First-principles data

Task: estimate the r²SCAN result for the substitutional-interstitial Mn-C pair (Mn on the Ru site) in ruthenium (space group P63/mmc) (separated by 4.50 Å, 1 host atom adjacent to both, 6 Ru around C, 96-site supercell) (remark: the functionals find different magnetic states).
Answer: Mn site moment, m(Mn) 3.17 μB and C site moment, m(C) 0.01 μB